Computed values

a-In-Ga-O (cation ratio In:Ga = 1:1), In atom (bonded to 6 O; 2.61 Å from the defect) at interstitial H (charge +1; as a hydroxyl; nearest metals Ga at 2.4 Å, In at 2.6 Å, In at 2.6 Å, In at 2.7 Å and In at 2.9 Å) by HSE06 on r2SCAN geometries (remark: such values missed their lab check, which had only other elements; a learned potential made the glass) -> ¹¹⁵In NMR quadrupolar coupling parameter C_Q 155 MHz
the reaction Ir(CH2CHCH2)(CO)3* + O* → Ir(CO)3* + CH2CH(CH2)O* on Ir(211) precovered with 7.7 O per nm², 1.82 nm² cell by harmonic transition-state theory on optB88-vdW//rev-vdW-DF2 (remark: the same calculation in rev-vdW-DF2 missed its lab check on clean surfaces' barriers; an adsorbed state may be short-lived; it may split as it lands; an earlier saddle may be higher; may be too fast, as any rise to the separated fragments isn't counted) -> log10 of the forward rate constant in s⁻¹ at 200 °C, per site at unit coverages 1.8, log10 of the forward rate constant in s⁻¹ at 300 °C, per site at unit coverages 3.9, log10 of the forward rate constant in s⁻¹ at 400 °C, per site at unit coverages 5.3
hafnium-doped TiO₂ in the anatase (I41/amd) structure (Hf on 1.56% of Ti sites, 4.6×10²⁰ Hf atoms per cm³), periodic neutral impurities, r2SCAN lattice of the undoped host, spin-orbit coupling neglected by LAK on r2SCAN geometries (remark: not checked against measurements) -> calculated host E_g without dopants 2.740 eV, calculated minimum filled-to-empty band gap E_gap of the doped material across the Brillouin-zone sampling points 2.757 eV
zinc-blende GaAs (space group F-43m), Si on As's site next to a vacancy of As, net spin 0 μB at charge 0 and 1 μB at charge -1 by DD-r2SCAN (remark: one charge is never the lowest (negative U)) -> (0/1-) level relative to the valence band maximum 1.06 eV, (0/1-) level's depth below the conduction band minimum 0.29 eV
single interstitial Al atom in a-GeSe₂, total charge +3, E_F halfway between the band edges, sample mean over cells with the metal at each cell's lowest-energy site by r2SCAN+rVV10 on r2SCAN geometries (remark: not checked against measurements; a learned potential made the glass; the guest binds to a flaw of the glass in some cells) -> insertion energy relative to bulk Al 0.43 eV, solution energy relative to an isolated Al atom -3.31 eV
amorphous oxide with a metal composition of In:Ga:Zn = 1:1:2, Zn atom (bonded to 4 O at 1.89 to 2.02 Å), defect-free quenched configuration #8 by DFT-r2SCAN (remark: such values missed their lab check; a learned potential made the glass) -> C_Q (e²qQ/h) of ⁶⁷Zn 19.2 MHz, quadrupole asymmetry parameter η 0.50
gas-phase ion-pair formation e⁻ + LaH(OEt)2 → LaH(OEt)⁺ + OEt⁻ + e⁻ by PBE0-D3(BJ)//ωB97X-D3(BJ) (remark: not checked against measurements) -> thermochemical onset at 0 K 8.19 eV
substitutional Ru on Rh sites at the RhAl(110)/O-terminated α-quartz SiO₂(0001) coincidence interface, interfacial solute density of one atom per 1.25 nm², 10:6 surface cells in coincidence at 0°, SiO₂ side strained by 0.9% and -1.1% by RPBE (remark: not checked against measurements; an idealized interface, with no sites tried inside the SiO2; the partner has distorted) -> solute binding energy at the most stable site relative to a substitutional site in bulk RhAl, negative if bound 0.47 eV
a-In-Zn-O (cation ratio In:Zn = 5:1), O atom (bonded to 2 In and 1 Zn; 3.68 Å from the defect) at an O vacancy (charge 0; the missing O was bonded to 4 In; nearest metals In at 1.9 Å, In at 2.3 Å, In at 2.5 Å, In at 2.7 Å and Zn at 3.1 Å) by DFT-r2SCAN (remark: such values missed their lab check; a learned potential made the glass; it may ionize in a larger cell) -> ¹⁷O C_Q 5.05 MHz, quadrupole asymmetry parameter η 0.65
amorphous oxide with a metal composition of In:Ga:Zn = 1:2:1, O atom (bonded to 2 In and 1 Ga; 2.96 Å from the defect) at interstitial H (charge -1; as H on metal; nearest metals In at 1.7 Å, Ga at 1.8 Å, Ga at 2.5 Å, Zn at 3.1 Å and Ga at 3.4 Å) by HSE06 on r2SCAN geometries (remark: such values missed their lab check; a learned potential made the glass; usually not the lowest form at this charge; includes a lasting rearrangement of the glass) -> ¹⁷O C_Q 5.06 MHz
4H-CSi, pair made of a substitutional vanadium impurity at the silicon site and fluorine at an interstitial site, 4H polytype, charge -1, spin 1/2, on the hexagonal site of Si, about Cs symmetry, nucleus: C with 3 Si at 1.85 to 1.87 Å and 1 V at 1.99 Å, 1.99 Å from the atom with the most spin by DFT-HSE06 (remark: a mean over unlike nuclei or directions) -> carbon-13 contact hyperfine coupling -16.3 MHz, dipolar part of the ¹³C hyperfine interaction, (A∥ − A_iso)/2 -1.29 MHz, ∫(ρ↑ − ρ↓) dV over the atom's Voronoi cell -0.002 electrons, spin-up minus spin-down s occupation in the atom's PAW sphere -0.003 electrons, site-projected net spin of p character (PAW sphere) -0.013 electrons
tetragonal HfO₄Si (space group I4₁/amd), antisite silicon on the hafnium sublattice, spin-polarized, total moment 2 μB at charge state +2 and 1 μB at charge state +1 by HISS (remark: the same atoms are lower as another defect; such values missed their lab check) -> vertical PL energy, conduction band electron captured by the defect at q = +2 5.76 eV, vertical excitation energy from the VBM to the defect level, initial charge state +2 2.45 eV
diamond cubic Si (space group Fd-3m), Bi on Si's site next to S on Si's site, net spin 0 μB at charge +1 and 1 μB at charge 0 by DFT-r2SCAN (remark: it has rearranged away from the named sites; depends on the cell's size; this method missed its lab check) -> (1+/0) level relative to the valence band maximum 0.69 eV, (1+/0) level's depth below the conduction band minimum 0.08 eV
antipolar Pbca HfO₂ (001) slab in vacuum (6 cation layers), HF adsorbed on both surfaces at 2 per 52 Å² each, indexed to lattice parameters 10.0, 5.2 and 5.0 Å by r2SCAN+rVV10 (remark: not checked against measurements; the bare film is only metastable) -> average adsorption energy E_ads per HF molecule, referenced to the clean slab (negative if favourable) -2.621 eV
As vacancy near the interface of Al₂O₃ on cation-terminated In₀.₅Ga₀.₅As(001), 7.9 Å into the In0.5Ga0.5As from interface 1, the upper cation-terminated (001) face of In0.5Ga0.5As against Al2O3, at a site bonded to 2 Ga + 2 In, Fermi level at the VBM of In0.5Ga0.5As, against grey As by HISS (remark: one site in one model; not converged with the cell's size; not checked against measurements) -> E_form(q = -1) 4.35 eV
dissociation of adsorbed SiH₄ into SiH₃* and H* on Si-terminated CoSi₂(111) bearing 0.7 ⁱPr-DAD per nm², 1.49 nm² cell, iPr-dad: 1,4-diisopropyl-1,4-diazabutadiene by harmonic transition-state theory on r2SCAN+rVV10//rev-vdW-DF2 (remark: the same calculation in rev-vdW-DF2 missed its lab check on clean surfaces' barriers; DFT didn't follow the whole path) -> log₁₀ of the forward rate constant k_f (s⁻¹) at 200 °C 8.1, log₁₀ of the forward rate constant k_f (s⁻¹) at 300 °C 8.8, log₁₀ of the forward rate constant k_f (s⁻¹) at 400 °C 9.2, log10(k_rev/s⁻¹) at 300 °C, per site at unit coverages -1.7, decadic logarithm of the reactive sticking coefficient at 300 °C in the absence of blocking by the layer -2.9
cubic NNb (space group Fm3̄m), pure shear stress on the (111) plane in the [1̄1̄2] direction by DFT-r2SCAN (remark: in r2SCAN the structure is unstable, or nearly so, even before it's strained) -> stored elastic energy under 1.4% shear deformation 0.9 meV per atom, stored elastic energy under 3.5% shear deformation 5.8 meV per atom, stored elastic energy under 7% shear deformation 24.9 meV per atom, stored elastic energy under 10.5% shear deformation 56.9 meV per atom, stored elastic energy under 14% shear deformation 98.9 meV per atom, stored elastic energy under 17.5% shear deformation 146.0 meV per atom
α-cristobalite SiO2(101) with 4.9 single silanols per nm², band of the scissor of CH2 bonded to C and N (mixed with the antisymmetric deformation of CH3 bonded to C; 2 modes per cell) at the reacting site after the step O-SiMe3* + SiH2(NEt2)2 → O-SiH2(NEt2)* + SiMe3(NEt2) (earlier: SiMe3(NMe2) binds at O-H and loses NMe2 as HNMe2), 1.6 nm² cell by DFT-PBEsol (remark: such values missed their lab check in r2SCAN+rVV10; the product may have lower forms) -> harmonic freq. (intensity-weighted avg.) 1428 cm^-1
substitutional Cu_Ni at the coincidence boundary between NiAl (110) and N-terminated wz-AlN (0001̄), on the most open Ni position, 1 solute per 0.93 nm², 8:11 surface-cell ratio, 12.4° in-plane rotation, AlN under 3.7% and -2.7% strain by DFT-r2SCAN (remark: not checked against measurements; an idealized interface, with no sites tried inside the AlN) -> ΔE_seg from a substitutional site in bulk NiAl (negative = attractive) -0.56 eV
hexagonal GaN, pair made of a substitutional calcium impurity at the gallium site and a substitutional magnesium impurity at the gallium site, charge -1, spin 1/2, about Cs symmetry, nucleus: Ga with 4 N at 1.94 to 1.95 Å, 3.35 Å from the atom with the most spin by DD-PBE0 on HSE06 geometries (remark: the isotropic part lacks core polarization) -> ⁶⁹Ga isotropic hyperfine coupling -9.46 MHz, dipolar hyperfine coupling T(⁶⁹Ga) (A∥ = A_iso + 2T) 0.52 MHz
beta-Ga₂O₃, substitutional titanium impurity at the gallium site, charge 0, spin 1/2, on the Ga site with 6 O at a mean 2.00 Å, about Cs symmetry, nucleus: Ti with 6 O at 1.96 to 2.14 Å, part of the defect and with the most spin by r2SCAN on HSE06 geometries (remark: not checked against measurements) -> e²qQ/h of ⁴⁷Ti 32.8 MHz
cubic Al (space group Fm3̄m), randomly placed Ar atoms on Al sites, 2.9 defects per 100 lattice sites, static lattice, directionally averaged by PBEsol + Kubo-Greenwood (remark: many defects may have changed form on relaxing) -> residual electrical resistivity 9.7 micro-ohm cm, specific residual resistivity of the defects ρ_0/c 3.4 μΩ cm per % of sites
orthorhombic Ni₂Si (space group Pnma), vacancy-mediated migration of molybdenum, Ni-substitutional, in a pair with V_Ni, axes chosen so that c > a > b by PBEsol on r2SCAN geometries (remark: not checked against measurements; activation energies built on it missed their lab check) -> E_m along [010] 1.84 eV, E_m (3D), upper bound 2.26 eV, highest saddle-point energy for solute jumps, relative to the most stable solute–vacancy pair 1.54 eV
sapphire (Al₂O₃), pair made of a substitutional calcium impurity at the aluminum site and a substitutional zirconium impurity at the aluminum site, charge -1, spin 1/2, about C3 symmetry, nucleus: Zr with 6 O at 2.07 to 2.14 Å, part of the defect and with the most spin by DFT-HSE06 (remark: hardly checked against measurements for such a metal; much of the isotropic part may be the PAW potential's error; the isotropic part is numerically unsure by about 3 MHz; the orbital term is left out, and may be large; the isotropic part lacks core polarization) -> a_iso(⁹¹Zr) 68.5 MHz